We ran RPBE//r²SCAN+rVV10 on the etch step (*O)3Hf(OH) + HF(g) → (*O)3HfF + H2O(g) (HF replacing OH; Hf in place of the reacting Si atom) on α-cristobalite SiO2(101) slab terminated by 4.9 single Si–OH groups per nm² of surface (1.63 nm² cell) (remark: r2SCAN+rVV10 missed its lab check on barriers; a barrierless path may exist; a higher saddle may lie on the way; the saddle covers only a later part of the step; the saddle covers only part of the step) and found that its backward activation energy E_a,b (adsorbed products as reference) is 0.14 eV.

We ran HSE06-D3(BJ)//r²SCAN+rVV10 on the etch step (*Si)SiF3 → *SiF + SiF2(g) (SiF2 leaving; once the site has reacted with 2 F2) on Si(110) with a single fluorine atom chemisorbed on each first-layer silicon atom (1.25 nm² cell) (remark: r2SCAN+rVV10 missed its lab check on barriers; may include the relief of strain in an etched pit) and found that its backward activation energy E_a,b (adsorbed products as reference) is 0.65 eV.

When a near-interface Si dangling bond with three Si back-bonds at SiO2/Si(001) in model 3 (0.8 Å into the Si from interface 2, total charge +1, reaction: Si-H + H on an anion → bare Si + H2) is calculated with r2SCAN (remark: one path at one site in one model; the H2 is bound to the site; the same calculation in HSE06 missed its lab check), the reverse reaction barrier is 0.21 eV.

When the etch step (*Si)2GeF2 + F(g) → (*Si)GeF3 + *Si• (F• breaking the Ge-Si back bond, from the Ge side; once the site has reacted with 1 F2) on Si0.5Ge0.5(100)-(2×1), with one F on each dimer atom (at a site where one Ge atom starts bonded to F at 1.72, F at 1.77, Si at 2.39, Si at 2.40 Å, 1.22 nm² cell) is calculated with rev-vdW-DF2//r²SCAN+rVV10 (remark: r2SCAN+rVV10 missed its lab check on barriers; a barrierless path may exist; a lower path may exist; one random arrangement of the alloy; semilocal DFT tends to lower or remove radicals' barriers; the etchant has already bound at the start; the path was followed in a higher electronic state; the saddle covers only part of the step; the saddle may be that of another motion), the activation energy of the reverse reaction is 0.35 eV.

We ran r²SCAN+rVV10 on a three-coordinated Si dangling-bond site (all three neighbours Si) near the interface of HfO2/SiO2 on a Si(001) substrate (0.6 Å into the Si from interface 4, the lower (001) face of Si against SiO2, total charge 0, reaction: Si• + HF → Si-F + H) (remark: one path at one site in one model; the released atom ends up bonded, not free; not checked against measurements) and found that its reverse reaction barrier is 1.36 eV.

We ran HSE06 on host-network oxygen near the interface of a-In2O3 covered by a-HfO2 (6.5 Å into the amorphous In2O3 from interface 1, total charge +1, reaction: O-H → H on another O, sought towards the channel's middle) (remark: one path at one site in one model; the products have a lower arrangement; not checked against measurements) and found that its reverse reaction barrier is 0.36 eV.

We ran r2SCAN on a dangling bond of Si3≡C• type near the SiO2 interface with both polar faces of 4H-SiC (model 3) (0.8 Å into the 4H-SiC from interface 2, the C face, (000-1), of 4H-SiC against SiO2, total charge +1, reaction: C-H → bare C + H in a nearby bond) (remark: one path at one site in one model; the bonds that change differ from those named; the same calculation in HSE06 missed its lab check) and found that its reverse reaction barrier is 0.79 eV.

When a threefold-coordinated Si with a dangling bond and three Si neighbours near the interface of SiO2 with Si0.75Ge0.25(001) pseudomorphically strained to Si (0.8 Å into the Si0.75Ge0.25 from interface 2, total charge 0, reaction: Si• + H2O → Si-OH + H) is calculated with LC-ωPBE (remark: one path at one site in one model; the bonds that change differ from those named; the released atom ends up bonded, not free; not checked against measurements), the reverse reaction barrier is 1.04 eV.

We ran r²SCAN+rVV10 on the etch step (*N)2(*NH)Ge(NH2) + HF(g) → (*N)2(*NH)GeF + NH3(g) (HF replacing NH2; Ge in place of the reacting Si atom) on β-Si3N4(0001) with 6.0 NH2 and 6.0 NH per nm² (1.50 nm² cell) (remark: this method missed its lab check on barriers; a higher saddle may lie on the way; the saddle covers only a later part of the step; the saddle covers only part of the step) and found that its backward activation energy E_a,b (adsorbed products as reference) is 1.09 eV.

When an O vacancy near the interface of amorphous SiO2 on amorphous InGaZnO4 (1.2 Å into the amorphous InGaZnO4 from interface 2, total charge +2, reaction: H in the O vacancy + H on a nearby anion → the vacancy + H2) is calculated with HSE06 (remark: one path at one site in one model; the bonds that change differ from those named; an end point may not be fully relaxed; may include a change elsewhere in the stack; more than one step, with one saddle converged; the path dips below its end; not checked against measurements), the reverse reaction barrier is 0.74 eV.

We ran HISS on missing O atom near the interface of amorphous HfO2 with amorphous In3GaZn2O8 (5.1 Å into the amorphous HfO2 from interface 1, total charge +2, reaction: H in the O vacancy + H on a nearby anion → the vacancy + H2) (remark: one path at one site in one model; not checked against measurements) and found that its reverse reaction barrier is 0.61 eV.

We ran RPBE//r²SCAN+rVV10 on the etch step PF3(g) → F (on 1 Zr) + PF2 (on 1 O and 2 Zr) (PF3 breaking its P-F bond) on bare monoclinic ZrO2(-111) (1.33 nm² cell) (remark: not checked against measurements; the path starts from an adduct; the saddle covers only a later part of the step; the saddle covers only part of the step) and found that its reverse barrier height is 0.18 eV.

When the etch step *OH + *OH → *O + H2O(g) (H2O forming from OH and a neighbouring OH; once the site has reacted with 2 HBr) on bare monoclinic HfO2(001) (1.06 nm² cell) is calculated with RPBE//r²SCAN+rVV10 (remark: not checked against measurements; the initial surface may have a lower form; the product is barely a minimum; the surface is metastable, as it has a lower form), the transition-state energy relative to the adsorbed products is 0.02 eV.

When a Ge dangling bond (backed by three O) near the interface of GeO2 on Ge(001) (3.7 Å into the amorphous GeO2 from interface 2, total charge 0, reaction: Ge-H + H2O → Ge-OH + H2) is calculated with RPBE (remark: one path at one site in one model; the products have a lower arrangement; not checked against measurements), the reverse reaction barrier is 1.68 eV and the reaction energy, ΔE is 0.92 eV.